Calculated properties

AlSb (F-43m) with 6.25% of the Al atoms replaced by Zn (1.1×10²¹ cm⁻³), periodically arranged neutral impurities, cell dimensions from r2SCAN+rVV10 for the undoped crystal, no spin-orbit interaction | r2SCAN meta-GGA (remark: not checked against measurements) | hole Fermi energy E_v − E_F of the undoped host at equal hole density in the rigid-band approximation 0.272 eV | electronic density of states at E_F from the undoped band structure, held rigid with the same number of valence band holes 6.2e+21 per eV per cm³
hydroxylated h-La2O3(0001) with 10.0 OH nm⁻², C atom (in C8H20N2OTa; bonded to 2 H, N and C; one of 2 alike) of the adsorbed product of the step O-Ta(NtBu)(NEt2)2* + H2O → O-Ta(NtBu)(NEt2)(OH)* + HNEt2 (earlier: Ta(NtBu)(NEt2)3 binds at O-H and loses NEt2 as HNEt2), θ = 0.83 nm⁻² | HSE06 ΔSCF on r2SCAN+rVV10 geometries (remark: its lab check passed, but had no case like this; one of several forms of this termination; the surface is metastable, as it has a lower form; the product may have lower forms; a little less sure, as it converged slowly) | binding energy E_b of the carbon 1s level with respect to the vacuum level of the surface without adsorbates (calibrated to one measured line) 289.43 eV
hydrolysis of the Si-O bond of a Si(CH2CH2CF3)(CH3)2-OSiH3 model cluster (silylated oxide or low-k film) under acidic attack by H3O⁺ in aqueous solution, 3 extra explicit H2O, [etchant] = 1 M, associative pathway | r2SCAN-D4/SMD//B3LYP-D4 (remark: this method missed its lab check; probably too high, as the hydronium must stay beside the bond) | Gibbs energy change ΔG for forming the prereaction complex from the separated reactants at 25 °C 36.5 kJ mol⁻¹ | Gibbs free energy of the first transition state (Si-O bond formation and H transfer) relative to the separated reactants at 25 °C 103.6 kJ mol⁻¹ | free energy of the adduct intermediate relative to the isolated reactants at 25 °C 103.5 kJ mol⁻¹ | G(product complex) − G(separated reactants) at 25 °C 46.5 kJ mol⁻¹
reaction HCOOH* → HCO* + OH* on Ru(10-15) precovered with 2.2 tmm per nm², 1.35 nm² cell, tmm: trimethylenemethane | RPBE//rev-vdW-DF2 (remark: the layer rearranges into a lower form than its reference; an adsorbed state may be short-lived; the layer has a lower arrangement that the search missed; counts from the reactant's rearranged layer; the search may have missed a lower arrangement of the layer) | barrier height from the adsorbed reactant to the transition state 0.37 eV
amorphous mixed oxide of indium, gallium and zinc in the atomic proportions 4:1:1, O atom (bonded to 2 In and 1 Ga; 3.57 Å from the defect) at an O vacancy holding one H (charge -1; as H on metal; the missing O was bonded to 2 In, 1 Ga and 1 Zn; nearest metals In at 1.7 Å, Ga at 1.8 Å, Zn at 2.3 Å, In at 2.5 Å and Zn at 3.8 Å) | r2SCAN meta-GGA (remark: not checked against measurements; a learned potential made the glass; metals trap two of the electrons, and in HSE06 such forms are almost never as stable as charge +1; without the cell's charged background, about 0.2 eV higher per unit of positive charge; with the core hole its sign may differ) | O 1s binding energy shift in the initial-state approximation, relative to the O mean in the pristine film -0.26 eV | O 1s binding energy shift without final-state effects, relative to the same atom in the absence of the defect 0.01 eV
silicon (111) terminated atop every surface silicon atom by hydrogen, with 5.2 hydrogen per nm² exchanged for chlorine, one impact of a neutral 25 eV Ar atom, normal incidence, impact parameters 1.16 Å to Cl (2.0 Å above the surface) and 1.16 Å to Si (0.1 Å below), slab at 0 K, depth measured from the topmost host atom, positive inward | r2SCAN molecular dynamics (remark: one trajectory, not a mean) | nearest-neighbor distance of the projectile at t = 1.2 fs 3.66 Å | nearest-neighbor distance of the projectile at t = 7.1 fs 3.05 Å | nearest-neighbor distance of the projectile at t = 13 fs 2.47 Å | nearest-neighbor distance of the projectile at t = 19 fs 1.99 Å | nearest-neighbor distance of the projectile at t = 24.1 fs 1.80 Å | nearest-neighbor distance of the projectile at t = 26.8 fs 1.83 Å
monoclinic HfO2 (P21/c), In on Hf's site next to interstitial H, charge +1, spin 1/2, about C1 symmetry, nucleus: O with 3 Hf at 2.17 to 2.27 Å and 1 In at 2.19 Å, 2.61 Å from the atom with the most spin | r2SCAN on HSE06 geometries (remark: in a test radical the isotropic part was over 25% off the all-electron value) | isotropic hyperfine interaction with the oxygen-17 nucleus -2.62 MHz | ¹⁷O dipolar hyperfine coupling T (A∥ = a_iso + 2T) -4.73 MHz
O vacancy with added F near the amorphous SiO2/amorphous InGaZnO4 interface, z = 1.2 Å into amorphous InGaZnO4, with z = 0 at interface 2 | r2SCAN meta-GGA (remark: one site in one model; includes a wider rearrangement of the stack; a lower structure may be missing; not checked against measurements) | binding energy relative to interstitial F 5.1 Å into amorphous InGaZnO4, bound positive, Fermi level at the amorphous InGaZnO4 valence band edge 2.27 eV
the reaction RhCp(CO)* → Rh(CO)* + (Cp)* on Rh(100) | harmonic transition-state theory on r2SCAN+rVV10//rev-vdW-DF2 (remark: the same calculation in rev-vdW-DF2 missed its lab check on barriers; a ligand is bound by another atom than usual; an adsorbate's ring lies on the surface, and has nearly left its metal) | decadic logarithm of the forward rate coefficient in s⁻¹ at 200 °C 6.5 | decadic logarithm of the forward rate coefficient in s⁻¹ at 300 °C 7.7 | decadic logarithm of the forward rate coefficient in s⁻¹ at 400 °C 8.5
a Ge vacancy near the interface of pseudomorphic Ge on Si(001), 2.2 Å into the Ge from interface 1, at a site bonded to 4 Ge | r2SCAN meta-GGA (remark: one site in one model; the same calculation in HSE06 missed its lab check) | -1/-2 CTL with respect to the VBM of Ge 0.07 eV
first transition state in the aqueous cleavage of the Si-N bond of Si(NHSiH3)2(NH2)-NH2 (a cluster model of silicon nitride) by HO2⁻ (keeping its O-O bond), 3 further explicit waters, etchant at 1 mol/L, associative path; at this point: Si-O forms | ωB97M-V/SMD//B3LYP-D4 | WBI of the Si–N bond to the leaving group 0.74 | IAO charge on the central Si atom 1.71 e | leaving-nitrogen IAO charge -0.99 e | Wiberg index for the partially formed Si-O bond 0.16
clean (-111) face of ZrO2 in the monoclinic phase, C atom (bonded to 3 H and N; one of 6 alike) of intact adsorbed SiH(NMe2)3, θ = 0.75 nm⁻² | r2SCAN ΔSCF on r2SCAN+rVV10 geometries (remark: its lab check passed, but had no case like this) | binding energy E_b of the carbon 1s level with respect to the vacuum level of the surface without adsorbates (calibrated to one measured line) 290.56 eV
β-ZrF4(100), ligand transfer F* + SiHCl(CH3)2 → H* + SiFCl(CH3)2, which hands H to a top Zr atom (originally bonded to 6 F), 1.54 nm² cell | r2SCAN+rVV10 | length of the H–Zr bond formed in the reaction, in the product geometry 1.83 Å
(101) surface of α-cristobalite SiO2 with 4.9 Q³ silanols/nm², band of the antisymmetric N-H stretch of NH2 bonded to Hf (one mode per cell) at the reacting site after the step O-HfBr3* + NH3 → O-HfBr2(NH2)* + HBr (earlier: HfBr4 binds at O-H and loses Br as HBr), computational cell 1.6 nm² in area | rev-vdW-DF2 (remark: not checked against measurements; the product may have lower forms) | I_IR per cell (E ⊥ surface) 7.8 km/mol
Ba-doped SrTiO3 perovskite (4 Ba replacing Sr per 8 f.u.), one quasi-random cell, (111) film clamped to the lattice of SrRuO3, space group Cc | HSE06 on r2SCAN+rVV10 geometries (remark: not checked against measurements; for one orientation of the dopants) | theoretical bandgap 3.5 eV
the gas-phase protolysis Nb(OH)3F2 + H2O → Nb(OH)4F + HF | collision-limit rate theory on PBE0-D3(BJ)//ωB97X-D3(BJ) (remark: the same calculation in ωB97M-V missed its lab check on rates; no saddle was found, and the real rate may be far lower) | upper bound on log10 k_HPL at 100 °C (k in cm³/molecule/s) -15.2 | upper bound on log10 k_HPL at 200 °C (k in cm³/molecule/s) -14.0 | upper bound on log10 k_HPL at 300 °C (k in cm³/molecule/s) -13.3 | upper bound on log10 k_HPL at 400 °C (k in cm³/molecule/s) -12.7
Nb2N (P-31m), Li migration by the vacancy mechanism, on Nb's site, paired with a vacancy of Nb, rich limits set by the pure elements or spontaneous vacancies, ignoring other compounds | RPBE on r2SCAN geometries (remark: the same calculation in r2SCAN missed its lab check; diffusion in real samples may be far faster) | activation energy of diffusion with equilibrium vacancies, Nb-rich 5.37 eV | activation energy of diffusion with equilibrium vacancies, N-rich 4.15 eV
amorphous mixed oxide of indium, gallium and zinc in the atomic proportions 1:3:6, Zn atom (neighbours O at 1.90, 2.02 and 2.27 Å; H at 1.62 Å; nearest metal Ga at 2.82 Å; 1.62 Å from the defect) at an O vacancy with one H 2.4 Å away (charge 0; as H on metal; the missing O was bonded to 1 Ga and 2 Zn; the metals nearest to the vacant site are Zn at 1.6 Å, Ga at 1.8 Å, Ga at 2.7 Å, Zn at 2.9 Å and Zn at 3.4 Å) | LAK on r2SCAN geometries (remark: a learned potential made the glass; this form is never the stable one in HSE06) | local s spin magnetization inside the PAW sphere 0.004 electrons | p component of the local spin magnetization in the PAW sphere 0.004 electrons | d contribution to the atomic spin moment inside the PAW sphere 0.002 electrons
AlN(0001), with three F for every four top Al atoms, surface Al atom (bonded to 3 N, and to Cl of the adsorbate; 1.7 Å below the adsorbate-free surface's top heavy atom; one of 2 alike) beside intact adsorbed TiCl4, coverage 1.00 per nm² | PBEsol ΔSCF on r2SCAN+rVV10 geometries (remark: its lab check passed, but had no case like this; the slab has an unscreened polarization field; the slab's own field lowers the top's lines by roughly 0.55 eV against the substrate's; a bond of the surface opens) | Al 2p3/2 relative binding energy (substrate line set to zero) 0.23 eV
m-Hf0.5Zr0.5O2 (111) slab in vacuum (P21/c, 6 cation layers), Hf and Zr in alternate planes, bare, doped with 2 N for O and 1 O vacancy per 49 Å² cell, dopants in the second cation layer | r2SCAN+rVV10 (remark: not checked against measurements; includes a lasting rearrangement of the host) | mean doping-induced bond-vector change in cation layer 1 from the dopant-side face 0.68 Å | mean doping-induced bond-vector change in cation layer 2 from the dopant-side face 0.25 Å | mean doping-induced bond-vector change in cation layer 3 from the dopant-side face 0.06 Å | mean doping-induced bond-vector change in cation layer 4 from the dopant-side face 0.02 Å | mean doping-induced bond-vector change in cation layer 5 from the dopant-side face 0.01 Å | mean doping-induced bond-vector change in cation layer 6 from the dopant-side face 0.00 Å
the aqueous oxidation of the Si-H bond of SiH3-H by H2SO5, 3 further explicit waters, etchant at 1 mol/L, its parts already together, one-step oxidation | ωB97M-V/SMD//B3LYP-D4 (remark: this method missed its lab check; B3LYP-D4 and ωB97M-V disagree, so the saddle may be misplaced; probably too high, as this functional overestimates saddles with a long O-O bond) | gas-phase electronic contribution to ΔG‡ at 25 °C 127.1 kJ mol⁻¹ | continuum solvation correction ΔΔG_solv to the free-energy barrier at 25 °C -8.0 kJ mol⁻¹ | ΔZPE‡ at 25 °C -4.1 kJ mol⁻¹ | thermal enthalpy term ΔH‡_therm of the Gibbs energy of activation at 25 °C 0.8 kJ mol⁻¹ | −TΔ‡S (25 °C) 38.3 kJ mol⁻¹
a-InGaO (In:Ga = 1:1), O atom (bonded to 3 In; 3.14 Å from the defect) at an O vacancy (charge +2; the missing O was bonded to 3 In and 1 Ga; nearest metals In at 2.4 Å, In at 2.5 Å, Ga at 2.7 Å, In at 2.7 Å and Ga at 3.2 Å) | r2SCAN meta-GGA (remark: such values missed their lab check; a learned potential made the glass; the structure isn't a minimum in HSE06) | ¹⁷O quadrupolar coupling constant C_Q 5.18 MHz | EFG asymmetry parameter η 0.88
reaction Si3H8* → SiH3SiH2* + SiH3* on Si-terminated MnP-type RhSi(011) (axes b < a < c) precovered with 4.4 CH2CHCH2 per nm², slab area 1.58 × 10⁻¹⁴ cm² per cell | r2SCAN+rVV10//rev-vdW-DF2 (remark: the same calculation in rev-vdW-DF2 missed its lab check on clean surfaces' barriers; the layer rearranges into a higher form than its reference, and a lower one may exist; no saddle, and the path may rise further) | height of the proposed path's energy maximum above the individually adsorbed products 4.46 eV
(010) surface of NiSi (indexed in Pnma with b as the shortest axis), initially clean, following adsorption of 10.6 nitrogen atoms per nm², periodic surface cell, 1.13 nm² in area | r2SCAN+rVV10 (remark: a rebuilt layer, which a real surface needn't reach; from a provisional projection; the starting surface has a lower form) | mean nitrogen–nickel ICOHP for newly added nitrogen bonded to 1 nickel and 3 silicon -0.67 eV | mean ICOBI(N–Ni) bond order, added N bonded to 1 Ni and 3 Si 0.11 | N–Si ICOHP averaged over added N coordinated to 1 Ni and 3 Si -7.31 eV | mean ICOBI(N–Si) bond order, added N bonded to 1 Ni and 3 Si 0.74